First-principles data

compound  system  method  remark  result
SiH2I2 on the mixed silicon/titanium-terminated Ti5Si3 (0001) surface  -  optB88-vdW//rev-vdW-DF2  the same calculation in rev-vdW-DF2 missed its lab check on binding energies; the program warned about an electronic state; an adsorbate has partly split; some starts fell apart, so it may be short-lived  harmonic free energy of adsorption at 10 Pa (200 °C) -1.80 eV; harmonic free energy of adsorption at 10 Pa (300 °C) -1.53 eV; harmonic free energy of adsorption at 10 Pa (400 °C) -1.27 eV
Al(Me-AMD)Cl2 adsorbed on Al/Ir-terminated IrAl(110)  Me-amd: N,N'-dimethylacetamidinate  rev-vdW-DF2  this method missed its lab check on binding energies  harmonic free energy of adsorption at 10 Pa (300 °C) -0.11 eV; harmonic free energy of adsorption at 10 Pa (400 °C) 0.23 eV
Al[CH3CH(CH2)CH3]2F adsorbate on the Al-terminated NiAl(100) slab  -  RPBE//rev-vdW-DF2  the same calculation in rev-vdW-DF2 missed its lab check on binding energies; some starts fell apart, so it may be short-lived  harmonic free energy of adsorption at 10 Pa (200 °C) 0.45 eV; harmonic free energy of adsorption at 10 Pa (300 °C) 0.75 eV; harmonic free energy of adsorption at 10 Pa (400 °C) 1.05 eV
Hacac adsorbed on Al-terminated Ni2Al3(10-11)  Hacac: acetylacetone (enol)  rev-vdW-DF2  this method missed its lab check on binding energies  harmonic free energy of adsorption at 10 Pa (200 °C) -1.30 eV; harmonic free energy of adsorption at 10 Pa (300 °C) -0.99 eV; harmonic free energy of adsorption at 10 Pa (400 °C) -0.68 eV
H2O adsorbed on Al/Cu-terminated η2-CuAl(001) (axes b < c < a)  -  rev-vdW-DF2  this method missed its lab check on binding energies  harmonic free energy of adsorption at 10 Pa (200 °C) 0.36 eV; harmonic free energy of adsorption at 10 Pa (300 °C) 0.58 eV; harmonic free energy of adsorption at 10 Pa (400 °C) 0.80 eV
HCN adsorbed on Al-terminated D023-ZrAl3(110)  -  optB88-vdW//rev-vdW-DF2  the same calculation in rev-vdW-DF2 missed its lab check on binding energies  harmonic free energy of adsorption at 10 Pa (200 °C) -0.62 eV; harmonic free energy of adsorption at 10 Pa (300 °C) -0.36 eV; harmonic free energy of adsorption at 10 Pa (400 °C) -0.10 eV
MoBr3 surface species on a Mo5Si3(110) slab with silicon termination  -  r2SCAN+rVV10//rev-vdW-DF2  the same calculation in rev-vdW-DF2 missed its lab check on binding energies  harmonic free energy of adsorption at 10 Pa (200 °C) -3.62 eV; harmonic free energy of adsorption at 10 Pa (300 °C) -3.31 eV; harmonic free energy of adsorption at 10 Pa (400 °C) -3.01 eV
O2 on the mixed aluminum/ruthenium-terminated RuAl (110) surface  -  r2SCAN+rVV10//rev-vdW-DF2  the same calculation in rev-vdW-DF2 missed its lab check on binding energies; some starts fell apart, so it may be short-lived; the slab's lower magnetic state isn't used  harmonic free energy of adsorption at 10 Pa (200 °C) -0.97 eV; harmonic free energy of adsorption at 10 Pa (300 °C) -0.72 eV; harmonic free energy of adsorption at 10 Pa (400 °C) -0.48 eV
BH2OC(CF3)(CHC(CF3)(O)) adsorbed on Ir(100)  -  rev-vdW-DF2  this method missed its lab check on binding energies; a lower, chelated state may have been missed; some starts fell apart, so it may be short-lived  harmonic free energy of adsorption at 10 Pa (200 °C) -0.48 eV; harmonic free energy of adsorption at 10 Pa (300 °C) -0.18 eV; harmonic free energy of adsorption at 10 Pa (400 °C) 0.13 eV
SiH3F adsorbed on Ni/Si-terminated NiSi(010) (axes b < a < c)  -  rev-vdW-DF2  this method missed its lab check on binding energies  harmonic free energy of adsorption at 10 Pa (200 °C) 0.31 eV; harmonic free energy of adsorption at 10 Pa (300 °C) 0.56 eV; harmonic free energy of adsorption at 10 Pa (400 °C) 0.81 eV
Al(Me-amd)Cl2 adsorbed on Al/Rh-terminated RhAl(110)  Me-amd: N,N'-dimethylacetamidinate  r2SCAN+rVV10//rev-vdW-DF2  the same calculation in rev-vdW-DF2 missed its lab check on binding energies  harmonic free energy of adsorption at 10 Pa (300 °C) -0.12 eV; harmonic free energy of adsorption at 10 Pa (400 °C) 0.21 eV